Computed values

- LiNbRhIn [F-43m]: MS-B86bl hole effective mass m_h* harmonically averaged over directions 0.312 m_e
- KRb2Nb3O9 [P3m1]: DFT (PBEsol) (remark: doubtful) hole effective mass m_h* harmonically averaged over directions 1.679 m_e
- ZnGa2Se3S [Cm]: DFT (PBEsol) hole effective mass m_h* harmonically averaged over directions 0.290 m_e, G_VRH 27.06 GPa, VRH Young's modulus 67.88 GPa, highest Γ-point phonon frequency of the simulation cell 320.4 cm^-1, formation energy referenced to the I-42m phases of ZnGa2Se4 and ZnGa2S4 4.010 meV/atom, ν_H 0.254
- BaSrSb2O4Cl2 [Amm2]: DFT (r2SCAN) hole effective mass m_h* harmonically averaged over directions 2.759 m_e, highest Γ-point phonon frequency of the simulation cell 602.5 cm^-1, formation energy referenced to the Cmcm phases of SrSbO2Cl and BaSbO2Cl 4.476 meV/atom
- Na3In3Se2S4 [C2/m]: DFT (r2SCAN) (remark: doubtful) hole effective mass m_h* harmonically averaged over directions 0.674 m_e
- CaCd2Zn2Se5 [R3m]: DFT (LDA) hole effective mass m_h* harmonically averaged over directions 0.251 m_e
- Cd3BeS2Se2 [R3m]: r²SCAN+D3(BJ)-ATM hole effective mass m_h* harmonically averaged over directions 0.398 m_e
- PtPbF6 [R-3]: DFT (r2SCAN) hole effective mass m_h* harmonically averaged over directions 2.017 m_e, G_VRH 8.03 GPa, VRH Young's modulus 21.21 GPa, single-crystal elastic constant C11 28.56 GPa, single-crystal elastic constant C12 11.00 GPa